First-principles data

HSE06 ΔSCF on r2SCAN+rVV10 geometries predicts that a surface Hf atom (bonded to 4 O, 2 F and H, and to C of the adsorbate; 1.0 Å below the adsorbate-free surface's top heavy atom) beside intact adsorbed ZnEt2 on fluorinated m-HfO2(001) with 7.6 bridging F/nm² (adsorbed at an areal density of 0.95/nm²) (remark: its lab check passed, but had no case like this; one of several forms of this termination; the surface is metastable, as it has a lower form; its calibration, in a metal, may not carry over; less sure for a transition metal in a compound) has an E_B(Hf 4f7/2) (adsorbate-free surface E_vac = 0, calibrated to one experimental line) of 22.80 eV.